Y₄In₂CN in P3̄m1, trigonal by DFT-r2SCAN → wavelength of the dip in R(λ) 400 nm, dip reflectivity R_dip 28 %
C₅H₁₇N₂NaO₁₁P₂ in P1̄, triclinic by r2SCAN+rVV10 → average QTAIM atomic volume of Na 8.6 Å³, average QTAIM atomic volume of C 8.6 Å³, average QTAIM atomic volume of P 3.5 Å³, average QTAIM atomic volume of O 17.6 Å³, average QTAIM atomic volume of N 13.3 Å³, average QTAIM atomic volume of H 2.8 Å³